Calculated properties

slab model of the orthorhombic Pca21 Hf₀.₅Zr₀.₅O₂ (010) surface (free-standing, 6 cation layers), polar axis c, Hf and Zr in alternate planes, with 2 × (O added as a peroxide) on each face per 27 Å² cell / HSE06 on r2SCAN+rVV10 geometries (remark: not checked against measurements; the k-mesh can miss a band edge) / electron affinity E_vac − E_C (bulk E_C, avg. of both faces): 4.62 eV
atomic F adsorbed on fluorinated monoclinic ZrO2(-111), with 18.0 F per nm², coverage 0.75 per nm² / r2SCAN+rVV10 (remark: the surface is metastable, as it has a lower form; a bond of the surface opens) / net charge of the adsorbed species by Bader partitioning: -0.72 e / vacuum energy level shift on adsorption: -0.35 eV / adsorbate magnetic moment, Hirshfeld spin analysis, magnitude: 0.01 μ_B
α-Al₂O₃ (space group R3̄c), complex of a C dopant on an O site and a C dopant on an O site (C_O–C_O), charge +2, atom: C with 1 C at 1.25 Å and 3 Al at 2.01 to 2.13 Å, part of the defect / HSE06 ΔSCF on r2SCAN geometries (remark: such values missed their lab check) / C 1s binding energy minus that of carbon substituting for aluminum in charge state +1: -7.17 eV
Σ5 (670)/(9-20)[001] asymmetric tilt grain boundary in fcc Ir / r2SCAN (remark: this method missed its lab check) / grain boundary energy: 1.824 J/m2 / areal excess volume: 0.43 angstrom
PbSe (space group Fm-3m), coherent twin boundary through the anions on (111) / r2SCAN / expansion normal to the fault plane: 0.157 angstrom
clean (101̄0)-oriented AlN surface, C atom (in C2H3O2; bonded to 3 H and C) of reacted acetic acid (split into C2H3O2 (on Al) and H (on N)), coverage 1.08 per nm² / r2SCAN+rVV10 (remark: other products may be lower) / internuclear distance of the carbon-hydrogen bond: 1.09 angstrom / d_C-C: 1.49 angstrom / vertical distance above the highest heavy atom of the adsorbate-free surface: 3.6 angstrom
reaction Co(CH3CH(CH2)NC(CH3)NCH(CH3)CH3)(iPr-amd)* → Co(iPr-amd)* + CH3CH(CH2)NC(CH3)NCH(CH3)CH3* on Al/Co-terminated CoAl(110), iPr-amd: N,N'-diisopropylacetamidinate / r2SCAN+rVV10//rev-vdW-DF2 (remark: the same calculation in rev-vdW-DF2 missed its lab check; the energy of spin polarization is rev-vdW-DF2's; the program warned about an electronic state; the slab's lower magnetic state isn't used) / E_TS − E_IS, with the adsorbed reactant as initial state: 0.73 eV
organosilicate glass (SiCOH) with CH3/Si = 2/3 (Si₂₇C₁₈O₄₅H₅₄ model), reaction Si-O + HCl → Si-Cl + H-O of one molecule with one Si-O bond, at one 1.62 Å bond picked as typical, with the attacked Si bonded to 3 O and 1 C, and the leaving O to 2 Si at an angle of 150° to the bond / r2SCAN+rVV10 (remark: the glass is a bond-switching model; rough, as the saddle's unstable mode wasn't resolved) / zero-point energy (ZPE) contribution to the transition state energy, referenced to the isolated molecule and the empty glass: 0.13 eV
amorphous Si3N4 with 4.3 NH2 and 4.3 NH per nm², reaction [C5H7O2]* + HfCp(NMe2)3 → NMe2* + [C5H7O2]Hf(C5H5)(NMe2)2 (HfCp(NMe2)3 = (cyclopentadienyl)tris(dimethylamido)hafnium) at a full inhibitor layer of acetylacetone (enol) (bound by Hacac + NH2* → C5H7O2* + NH3; 3.4 per nm²), less one molecule per cell,, 1.16 nm² cell, gas at 10 Pa / transition-state theory on optB88-vdW//r2SCAN+rVV10 (remark: not checked against measurements; from a constrained structure, not a true saddle; its edge-sharing tetrahedra may be unusually reactive; one patch of a glass that a learned potential made; the slab has a lower form; with estimated vibrations) / log10(k/s⁻¹) from the adsorbed state at 250 °C: -31.2
Ruddlesden-Popper Sr₄Ti₃O₁₀ with 1 Al and 1 Nb substituting for Ti per 2 formula units, lowest arrangement found, stress-free, space group Cmmm, the ideal Ruddlesden-Popper cell's axes a ≤ b / PBEsol on r2SCAN+rVV10 geometries (remark: not checked against measurements) / average Born effective charge of O along the a axis: -2.92 e / average Z*_bb(O): -2.92 e / mean O Born charge Z* parallel to the c axis: -2.74 e
the transition state of the gas-phase addition WO2Cl2 + SiH2Cl2 → WO(SiH2ClO)Cl3, singlet path / ωB97X-D3(BJ) / Si···Cl separation in the bond undergoing cleavage: 2.36 angstrom / Mayer bond order (MBO) of the Si–Cl bond being broken: 0.61 / length of the forming W–Cl bond: 2.48 angstrom / Mayer bond index for the forming W-Cl bond: 0.60 / length of the forming Si–O bond: 1.83 angstrom / Mayer bond index for the forming Si-O bond: 0.67
non-defect O atom near the interface of a-In₃GaZn₂O₈ with an a-Al₂O₃ overlayer, 6.7 Å into the amorphous In3GaZn2O8 from interface 2, total charge +1, reaction: O-H → H on another O, sought towards the channel's middle / r2SCAN (remark: one path at one site in one model; only H's modes are counted; not checked against measurements) / ZPE correction to E_a,fwd with ordinary hydrogen (protium): -0.144 eV / zero-point vibrational energy (ZPVE) correction to the forward barrier height, deuterium case: -0.102 eV / ZPE correction to the reverse activation energy (H): -0.137 eV / zero-point energy correction to the reverse barrier for deuterium: -0.097 eV / zero-point vibrational energy (ZPVE) correction to the energy of reaction, with H: -0.008 eV / ZPE correction to ΔE_rxn with D in place of H: -0.005 eV